Calculated properties

gaseous WI (name: tungsten monoiodide) was studied in B2GP-PLYP-D3(BJ)//ωB97X-D3(BJ) (remark: not checked against measurements; includes a large, rough spin-orbit shift; a ground state's spin is unsure), where its AEA equals 1.63 eV.
Within ωB97M(2)//PBE0-D3(BJ), the gas-phase reaction SnH3(NEt2) → SnH4 + EtN=CHMe (remark: not checked against measurements) is found to have a heat of reaction at 298 K (ΔH, negative if exothermic) of 59.2 kJ/mol.
the ionizing collision of an electron with a free WOBr4 molecule producing WBr4 + O⁺ + 2e was studied in CCSD(T)//ωB97X-D3(BJ) (remark: not checked against measurements; some of this molecule's thresholds have a large triples correction), where its reaction threshold energy from thermochemistry at 0 K equals 19.47 eV.
Within r²SCAN on r²SCAN+rVV10 geometries, the reaction B-N + H2 → B-H + H-N of one molecule with one B-N bond in amorphous SiBCN with 8% H (modelled as Si28B24N54C8H10) (at one 1.49 Å bond picked as typical, with the attacked B bonded to 2 N and 1 C, and the leaving N to 1 B and 2 Si at angles of 104° and 129° to the bond) (remark: the same calculation in r2SCAN+rVV10 missed its lab check on reaction energies; the glass is a bond-switching model; this glass's gap and easiest reactions may be those of defects) is found to have an overall reaction energy from the free gas molecule and guest-free glass to the product (negative if downhill) of 0.38 eV.
A titanium-on-silicon substitution in disilicon dinitride oxide (Si2N2O) [Cmc21] (charge -2, spin 1, about C1 symmetry, nucleus: Ti with 1 O at 1.91 Å and 3 N at 2.05 to 2.08 Å, part of the defect and with the most spin) was studied in DD-PBE0 on HSE06 geometries (remark: transition-metal guests' couplings missed their lab check; this charge is never the stable one; the ground state is unsure; the orbital term is left out, and may be large), where its titanium-47 axial hyperfine parameter b, defined by A∥ = a + 2b equals 5.76 MHz.
Te-doped 3C-SiC (F-43m, 7.6×10²⁰ cm⁻³, 1.56% of C sites substituted) (periodically repeated neutral dopants, lattice constants fixed at the undoped r2SCAN values, no SOC) was studied in r2SCAN meta-GGA (remark: the same calculation in HSE06 missed its lab check), where its calculated band gap change of the undoped host at the same electron concentration in a jellium background equals -0.013 eV, its electron optical mass in the jellium-doped pure host at equal carrier density equals 0.371 m_e and its unscreened plasma frequency of the undoped host with the same number of electrons in a jellium background equals 2.37 eV.
Within RPBE on rescaled r²SCAN geometries, a free-standing (110) slab, 0.42 nm thick, of titanium monoaluminide (TiAl) [P4/mmm] (indices of the four-atom cell, 3 atomic layers, both faces Al-terminated, 300 K, current along [1-10]) (remark: not checked against measurements) is found to have a width-normalized ballistic conductance at ΔE_F = -0.2 eV of 5.52 G₀/nm, a width-normalized ballistic conductance at ΔE_F = -0.1 eV of 4.42 G₀/nm, a width-normalized ballistic conductance at ΔE_F = +0.1 eV of 4.19 G₀/nm and a width-normalized ballistic conductance at ΔE_F = +0.2 eV of 4.16 G₀/nm.
Within ωB97M-V//r²SCAN+rVV10, the reaction La(OCH3)3* + 3 H* (on O) → La vacancy holding 3 H + La(OCH3)3(g) at a top La atom (originally bonded to 6 O) on adsorbate-free hexagonal La2O3(0001) surface (lateral cell area of 1.20 nm²) (remark: not checked against measurements) is found to have an energy required for desorption of the etch product of 4.90 eV.
t-phase (P42/nmc) HfO2 with Al and Ti dopants on 12.5% and 6.25% of the cation sites and compensating vacancies on 3.12% of the O sublattice (fully relaxed, single Hf26Al4Ti2O62 SQS) was studied in r²SCAN+rVV10 (remark: this method missed its lab check; the tetragonal cell is distorted, and is tetragonal only on average), where its orientationally averaged static dielectric constant, clamped cell equals 25.9, its ε_min^S (static, smallest principal value) equals 18.9, its intermediate principal component of the static permittivity tensor (clamped) equals 28.2 and its maximum principal value of the clamped static dielectric tensor (constant strain) equals 30.7.
Interstitial copper (Cu_{i}) diffusion in cubic boron nitride (path: the lowest for long-range travel, charge +1) was studied in DFT (PBEsol) (remark: not checked against measurements), where its ΔP_min, lowest principal value of the transition-state elastic dipole tensor less the orientational average of the ground-state one (P > 0 for expansion) equals -15.7 eV, its second-largest eigenvalue of the migration dipole tensor P_sad − ⟨P_gs⟩, ground state averaged over its orientations, positive sign for dilation equals -8.3 eV and its maximum eigenvalue of the elastic dipole difference P_saddle − ⟨P_gs⟩, with ⟨ ⟩ the average over orientations (positive = expansive) equals 16.2 eV.
Within LAK on r²SCAN geometries, an O atom (bonded to 2 Ga and 1 Zn; 3.89 Å from the defect) at interstitial H (charge -1; as H on metal; nearest metals Zn at 1.6 Å, Zn at 1.7 Å, Zn at 3.0 Å, Ga at 3.1 Å and Zn at 3.2 Å) in InGaZnO4 in the amorphous phase (remark: such values missed their lab check; a learned potential made the glass; usually not the lowest form at this charge) is found to have a ¹⁷O quadrupolar coupling constant C_Q of 4.38 MHz.
Within HSE06 ΔSCF on r²SCAN+rVV10 geometries, a Mo atom (bonded to O and 4 Cl) of gaseous tetrachlorooxomolybdenum (MoOCl4) (single molecule in vacuum) (remark: its lab check passed, but lacked some of these elements; its calibration, in a metal, may not carry over; functionals disagree widely; less sure for a transition metal in a compound) is found to have a Mo 3d5/2 core ionization energy (vacuum-level reference, calibrated using one measured peak) of 240.79 eV.
Within RPBE, atomic F adsorbed on Mo(110), with half a layer of O in threefold hollows (2×1) (surface coverage 0.89 /nm²) (remark: not checked against measurements) is found to have a ΔE_ads (negative means binding) of -4.37 eV and an adsorption energy relative to ½ F2 of -3.38 eV.
An F atom (in F3S; bonded to S; one of 3 alike) of reacted SF6 (split into F3S (on Ni) and 3 × F (on Al)) on bare NiAl(110) (coverage 1.08 per nm²) was studied in PBEsol ΔSCF on r²SCAN+rVV10 geometries (remark: not checked against measurements; other products may be lower), where its chemical shift of the fluorine 1s binding energy relative to fluorine bonded to sulfur in SF6 vapour, corrected by adding the work function of the adsorbate-free surface equals -3.74 eV.
t-phase (P42/nmc) ZrO2 with Gd and Sc dopants on 3.12% and 3.12% of the cation sites and compensating vacancies on 1.56% of the O sublattice (fully relaxed, single Zr30GdScO63 SQS) was studied in DFT (PBEsol) (remark: the same calculation in r2SCAN+rVV10 missed its lab check), where its relative energy (polar Pca2_1 phase = 0) equals 0.3 meV per formula unit.
Within B3LYP-D4/C-PCM, the intermediate in the aqueous oxidation of the Ge-H bond of Ge(SiH3)2F-H (a cluster model of SiGe) by H2O2 (3 further explicit waters, etchant at 1 mol/L, multistep oxidation; at this point: adduct) is found to have a Ge–H distance to the leaving group of 1.540 Å, a new Ge–O bond length of 2.010 Å and a ∠(new ligand–central atom–leaving group) of 85 °.
Within r²SCAN+rVV10, Co 4-atom cluster on α-cristobalite SiO2(101) with 4.9 F per square nanometre (most stable flat-lying geometry) (remark: the flat form isn't level) is found to have a minimum Co–Co distance within the cluster of 2.23 Å, a nearest-neighbor distance to a surface O atom of 1.96 Å, a net atomic charge summed over the cluster, Bader method of 0.79 e, a Hirshfeld net spin population N↑ − N↓ of the cluster of 8.0 μB and a cluster adhesion energy referenced to the unrelaxed gas-phase cluster in its supported shape (positive means bound) of 1.12 eV.
Within DD-PBE0, interstitial oxygen in amorphous indium gallium oxide (In:Ga = 1:5) (at a site where it rests at charge 0 as a peroxide ion, with O bonded to Ga at 1.89 Å, In at 2.19 Å, and O bonded to Ga at 1.92 Å, Ga at 1.99 Å, Fermi level at the conduction band minimum, against ½O2) (remark: a learned potential made the glass; not checked against measurements, and a related check on crystals missed; one site in one model) is found to have a formation energy in charge state 0 of 1.09 eV and a formation energy in charge state -2 of -2.77 eV.
Within ωB97M(2)//PBE0-D3(BJ), the gas-phase reaction Al(acac)I2 → Al(acac)I + I (acac: acetylacetonate) (remark: not checked against measurements) is found to have a ΔH_rxn at 298 K of 367.0 kJ/mol.
Within r2SCAN meta-GGA, an In atom (neighbours O at 2.08, 2.15, 2.20, 2.24 and 2.26 Å; H at 1.84 Å; nearest metal Zn at 2.94 Å; 1.84 Å from the defect) at interstitial H (charge -1; as H on metal; nearest metals In at 1.8 Å, Zn at 1.9 Å, Zn at 1.9 Å, Zn at 2.3 Å and Ga at 3.2 Å) in amorphous In-Ga-Zn oxide (In:Ga:Zn = 2:1:1) (remark: not checked against measurements; a learned potential made the glass; usually not the lowest form at this charge; without the cell's charged background, about 0.2 eV higher per unit of positive charge; with the core hole its sign may differ) is found to have a ΔE_B(In 1s, initial state) with respect to the pristine-film In average of -0.26 eV and an In 1s BE shift (initial state only, same atom, defective minus pristine) of -0.21 eV.
Within r²SCAN-D4//ωB97X-D3(BJ), gas-phase dissociative attachment (e + Fe(CO)3(PH3) → PH3 + Fe(CO)3⁻) (remark: not checked against measurements; a ground state's spin is unsure) is found to have a reaction threshold energy from thermochemistry at 0 K of -0.59 eV.
Within DFT (PBEsol), wurtzite-type GaN with zinc substituted on 16.7% and zirconium on 16.7% of the cation sites ((0001) thin film under 0% biaxial strain, one quasirandom Ga32Zn8Zr8N48 supercell) (remark: not checked against measurements) is found to have a c-axis longitudinal speed of sound under open-circuit conditions of 6.78 km/s.
Mo on Ga's site in zinc-blende GaP [F-43m] (charge +1, 2 unpaired electrons, no free-carrier scattering, 1e20 defects/cm³) was studied in HSE06 (partly with r²SCAN force constants) + T-matrix and Boltzmann transport (remark: the same calculation in r2SCAN missed its lab check on dopants that give free carriers; the defect's scattering is probably a little low; leaves out scattering by the defect's spin or reorientation; from a small supercell, whose images affect the defect strongly), where its mean phonon-defect scattering rate at 0.5 THz (force-constant perturbation only) equals 0.0062 ns⁻¹, its mean phonon-defect scattering rate at 1 THz (force-constant perturbation only) equals 0.11 ns⁻¹, its mean phonon-defect scattering rate at 1.5 THz (force-constant perturbation only) equals 0.73 ns⁻¹, its mean phonon-defect scattering rate at 2 THz (force-constant perturbation only) equals 3.0 ns⁻¹ and its mean phonon-defect scattering rate at 3 THz (force-constant perturbation only) equals 26 ns⁻¹.
Within r²SCAN+rVV10, the reaction Si-O + NH3 → Si-NH2 + H-O of one molecule with one Si-O bond in phosphosilicate glass (P/Si molar ratio 0.125, simulated as Si32P4O74) (search over bonds of this kind, lowest result) (remark: barely checked against measurements; the glass is a bond-switching model; probably about 0.2 eV too low, to judge by coupled cluster on molecules; a higher saddle may lie on the way) is found to have an energy of the activated complex relative to the free gas and the bare glass of 0.34 eV.